DFT results

Al1 In1 Se2(0 0 1) slab (C2/c), thickness t = 22.1 Å; r²SCAN; electron affinity 3.99 eV
Cs2 Ge3 Te5(0 1 0) slab (C2/m), thickness t = 4.3 Å; GGA-PBEsol; electron affinity 3.63 eV